Task: estimate the TASK result for oxygen vacancy near the a-SiO2/a-InGaZnO4 interface (model 2) (z = 4.2 Å into a-InGaZnO4 (z = 0 at interface 1), bonding neighbors: 3 Ga) (remark: one site in one model; a metastable level in HSE06; the glass itself may hold the carrier; includes a wider rearrangement of the stack; not converged with the cell's size; a lower structure may be missing; the same calculation in HSE06 missed its lab check).
Answer: E(+2/+1) − EV, with EV of amorphous InGaZnO4 2.36 eV